Al7Ag5 in Pm, platinum-for-silver substitution (PtAg) (site 4 of 5), substituted fraction x = 1/10 / HSE06 hybrid DFT / near-Fermi-level density of states (DOS, window half-width ≈ 0.4 eV) 0.268 states/eV per atom
Ga2CoIr2FeHf2 in P-4m2, neutral gallium-on-iron antisite (GaFe), 32-atom supercell / N12 (remark: doubtful) / near-Fermi-level density of states (DOS, window half-width ≈ 0.4 eV) 0.426 states/eV per atom / spin polarisation near the Fermi level -2.34 % / net spin magnetic moment per cell 3.366 μB / largest local magnetic moment (spin contribution) 0.993 μB
Pt2Ni3Co3Fe6 in Amm2 / DFT (PBEsol) / near-Fermi-level density of states (DOS, window half-width ≈ 0.4 eV) 1.077 states/eV per atom / spin polarisation near the Fermi level -57.35 % / largest local magnetic moment (spin contribution) 2.771 μB / mixing enthalpy with respect to I4mm Fe3Co3Pt and I4mm Fe3Ni3Pt 27.58 meV per atom
FeNbB4 in P6/mmm, neutral iron-site vacancy (VFe), 24-atom supercell / r2SCAN meta-GGA / near-Fermi-level density of states (DOS, window half-width ≈ 0.4 eV) 0.322 states/eV per atom
Si5C in Cm, aluminum-for-silicon substitution (AlSi) (site 3 of 10), substituted fraction x = 1/30 / GFN1-xTB (tight binding) / near-Fermi-level density of states (DOS, window half-width ≈ 0.4 eV) 0.107 states/eV per atom
Ga2Ru3Mg3B in P-62m / rMS-RPBEl / near-Fermi-level density of states (DOS, window half-width ≈ 0.4 eV) 0.534 states/eV per atom
Al4ZnAg3Sr2 in P-4m2, lead-for-aluminum substitution (PbAl) (site 1 of 3), 12.5% Pb-doped / DFT (PBEsol) / near-Fermi-level density of states (DOS, window half-width ≈ 0.4 eV) 0.459 states/eV per atom
CoNb3 in Pm-3n, rhodium-for-cobalt substitution (RhCo), substituted fraction x = 1/8 / HSE06 hybrid DFT / near-Fermi-level density of states (DOS, window half-width ≈ 0.4 eV) 0.577 states/eV per atom
Ga2Pd9Ta in P4/mmm / vdW-DF2 / near-Fermi-level density of states (DOS, window half-width ≈ 0.4 eV) 0.450 states/eV per atom
MoNb3Ta in P-1, vanadium-for-tantalum substitution, substituted fraction x = 1/6 / DFT (PBEsol) / near-Fermi-level density of states (DOS, window half-width ≈ 0.4 eV) 1.109 states/eV per atom
La6CO5 in C2/m, neutral O vacancy (site 3 of 3), 36-atom cell / HSE12s / near-Fermi-level density of states (DOS, window half-width ≈ 0.4 eV) 0.328 states/eV per atom
Zr5N2 in P-1, hafnium-for-zirconium substitution (HfZr) (site 2 of 3), substituted fraction x = 1/20 / DFT (PBEsol) / near-Fermi-level density of states (DOS, window half-width ≈ 0.4 eV) 0.700 states/eV per atom
ZrS in P4/nmm / HSE06 hybrid DFT / near-Fermi-level density of states (DOS, window half-width ≈ 0.4 eV) 0.503 states/eV per atom
Ni2Pt3Ba in P6/mmm, neutral platinum-on-nickel antisite (PtNi), 36-atom supercell / SOGGA11 / near-Fermi-level density of states (DOS, window half-width ≈ 0.4 eV) 1.132 states/eV per atom
Pd3Se4 in I41/amd, Te substituting for Se, 1 in 16 / DFT (PBEsol) / near-Fermi-level density of states (DOS, window half-width ≈ 0.4 eV) 0.515 states/eV per atom
Cu2Sb-type AlMnGe / DFT-LDA / near-Fermi-level density of states (DOS, window half-width ≈ 0.4 eV) 0.600 states/eV per atom / spin polarisation near the Fermi level -26.39 % / largest local magnetic moment (spin contribution) 2.097 μB [experiment: ordered moment 1.7 μB (Cu2Sb type, for Mn, M(I) site)]
GaZrSc2N in P4/mmm / HSE12s+SOC / near-Fermi-level density of states (DOS, window half-width ≈ 0.4 eV) 0.439 states/eV per atom
MoPt2Ge3 in Pmc21 / r2SCAN meta-GGA / near-Fermi-level density of states (DOS, window half-width ≈ 0.4 eV) 0.238 states/eV per atom
ZrTi3C3N in R3m / r2SCAN meta-GGA / near-Fermi-level density of states (DOS, window half-width ≈ 0.4 eV) 0.188 states/eV per atom
PdTe2 in P-3m1, nitrogen-for-tellurium substitution (NTe), substituted fraction x = 1/18 / DFT-LDA / near-Fermi-level density of states (DOS, window half-width ≈ 0.4 eV) 0.503 states/eV per atom
Pt5Ba2Si in I4mm, indium-for-silicon substitution (InSi), substituted fraction x = 1/4 / MS1 / near-Fermi-level density of states (DOS, window half-width ≈ 0.4 eV) 0.394 states/eV per atom
Ni8Ta in I4/mmm / DFT (PBEsol) / near-Fermi-level density of states (DOS, window half-width ≈ 0.4 eV) 1.306 states/eV per atom / spin polarisation near the Fermi level -11.08 % / largest local magnetic moment (spin contribution) 0.140 μB
RuTa2 in P-3m1, niobium-for-tantalum substitution (NbTa) (next to 5 Ru and 3 Ta), substituted fraction x = 1/24 / r2SCAN+SOC / near-Fermi-level density of states (DOS, window half-width ≈ 0.4 eV) 0.438 states/eV per atom
Rh6SrSb3As in P-6m2, platinum-for-rhodium substitution (PtRh) (11-fold site), substituted fraction x = 1/18 / HSE06 hybrid DFT / near-Fermi-level density of states (DOS, window half-width ≈ 0.4 eV) 0.353 states/eV per atom